DFT results

AgZn2GaSe4 (I-42m)
functional: Boltzmann equation in r2SCAN
share of the lattice thermal conductivity that is tunnelling between modes at 300 K by the Boltzmann equation in r2SCAN: 4.00 %
ratio of the best direction's lattice thermal conductivity to the worst's at 300 K by the Boltzmann equation in r2SCAN: 1.03
lattice thermal conductivity in its worst direction at 300 K by the Boltzmann equation in r2SCAN: 3.05 W/(m K)
mean width of the phonons, as a share of their frequency, at 300 K by the Boltzmann equation in r2SCAN: 2.10 %
mean lattice thermal conductivity in r2SCAN at 300 K: 3.1 W/(m K)

Mg2CdZn2Se5 (Imm2)
functional: HSE
net magnetic moment: 0.0 μB/atom

rhombohedral perovskite lanthanum gallate
functional: r²SCAN
computed Kane energy of the transition across the least direct gap: 2.38 eV

T′-La2PdO4
functional: r²SCAN
density: 7.11 g/cm³
energy above competing phases: 40 meV/atom
states at Fermi level: 0.41 per eV per atom
measured: density = 7.177 g/cm³ (powder, X-ray)